First-principles data

With r2SCAN, we obtain for cubic Y2Rh6Si (space group Fm-3m) a net magnetic moment μ of 0.0 μ_B/atom.
Calculations on monoclinic Lu2BeSiO6 (space group P2_1/c) with r2SCAN yield a modulus of rigidity (G) of 100 GPa and a modulus of elasticity in tension of 259 GPa.
With r2SCAN+rVV10, we obtain for monoclinic Cs3SiB11H2 (space group C2/m) a computed band gap of 0.8 eV.
Calculations on orthorhombic ScNb3C4 (space group Cmmm) with r2SCAN yield an E_form of -0.7 eV per atom.
Calculations on monoclinic Mn6B2C (space group C2/m) with r2SCAN (remark: the magnetic order is undecided) yield a net magnetic moment μ of 0.4 μ_B/atom.
With r2SCAN+U+rVV10, we obtain for a (1 1 1) slab of cubic nickel nitrate (space group Pa-3) an E_vac − E_VBM of 8.0 eV.
With r2SCAN, we obtain for cubic CuZn4S4F (space group P2_13) an atomic volume of 19 Å^3/atom.
Calculations on tetragonal Na7Be8MnSiO4(AsO4)7 (space group I-4) with HSE06 yield a computed band gap of 5.3 eV.
Calculations on the (0001) surface of Zr3AsS4 (space group R-3m) with RPBE yield a RPBE-calculated oxygen adsorption energy ΔE_O* of 0.52 eV.
Calculations on a neutral missing zinc atom in tetragonal BeZnSi2As4 (space group I-42m) with r2SCAN yield a M_tot(with vacancy) − M_tot(pristine) of 0.00 Bohr magnetons.
With r2SCAN+U, we obtain for monoclinic Y11W12O45(BO3) (space group Cm) a modulus of rigidity (G) of 66 GPa and a modulus of elasticity in tension of 172 GPa.
With r2SCAN, we obtain for a neutral O vacancy in VSbO5 (space group P212121) (O-rich) an energy of formation of 2.8 eV.
With r2SCAN+U, we obtain for NaCo7F16 (space group I422) (remark: the magnetic order is undecided) a net magnetic moment μ of 0.2 μ_B/atom.
With r2SCAN, we obtain for Sc2HfO5 (space group P-1) a computed minimum vertical gap between the valence and conduction bands of 4.71 eV.
Calculations on triclinic Ca7Mn8Si17O48 (space group P1) with r2SCAN+U yield a maximum on-site magnetic moment of 4.23 Bohr magnetons, a magnetisation μ0M of 0.00 T and a lowest energy among non-FM spin configurations, referenced to FM of -7 meV per magnetic atom.
Calculations on tetragonal KLiAu (space group P4/nmm) with PBEsol yield a net magnetic moment μ of 0.0 μ_B/atom.